Simulation summary

WC predicts that K2PbSeSO8 (R3m) (remark: doubtful: it includes the strain energy of another functional's geometry) has a ΔE_mix vs. R-3m K2PbS2O8 and R-3m K2PbSe2O8 of 3.773 meV atom⁻¹.